With a learned potential, Reuss's bound at 300 K, on a structure that the potential relaxed and DFT didn't, we obtain for Mo4Ni3Al5B4 (Pmmm) a Reuss bulk modulus at 300 K by a learned potential of 197.2 GPa.

Calculations on BaSn5 (P6/mmm, #191) with r²SCAN yield a resistivity at 300 K of a square wire 8 nm wide in r2SCAN of 50.7 μΩ cm.

With r²SCAN+rVV10, we obtain for Tl3TaS4 (I-43m, #217) a magnetic moment of 0.00 μB/atom.

Calculations on BaBi2 (Fd-3m, #227) with r²SCAN, from the optical spectrum yield a plasma energy of the free electrons of 5.99 eV.

Calculations on Hf3InN (Cmcm) with r²SCAN+rVV10 yield a width of the hyperbolic range of photon energy of 0.00 eV, a chroma C* of 4, a lightness L* of 76, a redness a* of -1, a yellowness b* of 4 and a least plasma energy over polarisations of 2.33 eV.

With r²SCAN+rVV10, we obtain for Na2Ba(O2)2 (C2/m) a theoretical band gap of 3.01 eV.

With r²SCAN, we obtain for Na2ZrTeO6 (P21/c, #14) a hole mass in the heaviest direction of 5.16 mₑ, a holes' distance to the next band at their edge of 0.02 eV, an electrons' least distance to the next band, among the states near their edge of 0.00 eV, a holes' least distance to the next band, among the states near their edge of 0.00 eV, a distance from the electrons' edge to the other spin's of 0.00 eV and a distance from the holes' edge to the other spin's of 0.00 eV.

With r²SCAN, of the electrons alone, at long wavelengths, we obtain for CsKPtP2 (Cmcm, #63) a birefringence of 0.960 and a refractive index of 2.679.